First-principles data

[r²SCAN+rVV10] clean InAs(001)-β2(2×4), reaction Zn(C2H5)2(g) → ZnC2H5* + C2H5* (dissociative adsorption) at the two atoms of one dimer (bare As and bare As), the dimer is a top one, 2.96 nm² cell: d_Zn-As (new bond, final state) = 2.41 angstrom, d_C-As (new bond, final state) = 2.00 angstrom